Computed values

Compound & Symmetry & Case & Functional & Remark & Result \\
\hline
ALD surface step Ti(C$_2$H$_5$)Cl$_3$* + H* → TiCl$_3$* + C$_2$H$_6$* on the Al-terminated γ-TiAl(110) slab & - & - & rev-vdW-DF2 & this method puts whole depositions too far uphill & surface reaction energy ΔE, each adsorbate in its own cell 0.24 eV \\
the reaction CHOH* → HCO* + H* on Co/Si-terminated CoSi(100) & - & - & RPBE//rev-vdW-DF2 & - & activation barrier relative to the adsorbed reactant 0.42 eV \\
low-density amorphous structure of InGaZnO$_4$ at 4.75 grams per cubic centimetre & - & Zn atom (bonded to 4 O at 1.84 to 2.08 Å), defect-free, melt-quenched sample 1 & LAK on r2SCAN geometries & such values missed their lab check; a learned potential made the glass & C_Q(⁶⁷Zn) 29.6 MHz \\
α-Al$_2$O$_3$ & - & C in an interstitial position, net magnetization 1 μB (q = -1), 0 μB (q = -2) & HISS & such values missed their lab check & relaxation energy in charge state -1, from the equilibrium geometry of charge state -2 1.80 eV; dimensionless Huang–Rhys coupling constant S for the defect relaxing in charge state -1 from its charge -2 geometry 42; effective vibrational energy ħΩ of the charge -1 state along the -1/-2 configuration coordinate 36 meV; relaxation energy in charge state -2, from the equilibrium geometry of charge state -1 2.24 eV; dimensionless Huang–Rhys coupling constant S for the defect relaxing in charge state -2 from its charge -1 geometry 36; effective vibrational energy ħΩ of the charge -2 state along the -1/-2 configuration coordinate 58 meV \\
Cl on O's site in amorphous In-Ga oxide (In:Ga = 1:2) & - & at an O site originally bonded to Ga at 1.86 Å, Ga at 1.87 Å, Ga at 2.06 Å & HSE06 & a learned potential made the glass; not checked against measurements; one site in one model; includes a lasting rearrangement of the glass & E$_c$ − ε(+/-) -0.83 eV \\
rock-salt ScP & - & r2SCAN-optimized geometry & r2SCAN + Boltzmann transport with a constant relaxation time & this method missed its lab check on Hall coefficients for a constant mean free path; the mean Hall coefficient's sign depends on the scattering that is assumed & weak-field ordinary Hall coefficient at 295 K -0.889 ×10⁻¹⁰ m³/C \\
wurtzite AlN with Mg on 12.5% of the cation sites and Hf on 12.5% of the cation sites, with the dopants filling adjacent basal planes in turn & - & stress-free, Al36Mg6Hf6N48 cell, single domain & r2SCAN+rVV10 & not checked against measurements & piezoelectric stress coefficient e$_{33}$ 1.32 C/m2; piezoelectric stress coefficient e$_{31}$ -0.47 C/m2; piezoelectric stress coefficient e$_{15}$ -0.43 C/m2; piezoelectric stress constant e$_{31}$,f of a clamped thin film -0.93 C/m2 \\
diamond-cubic Ge & Fd$\bar{3}$m & F in an interstitial position neighboring H in an interstitial position, exp. lattice, q = 0, C3v & PBEsol & the structure may be metastable in r2SCAN & shortest defect bond length d_H-Ge from a single-k-point calculation in the 64-site supercell 1.572 Å; d(F–Ge) at the defect (64-atom host supercell, 1 k-point) 1.919 Å \\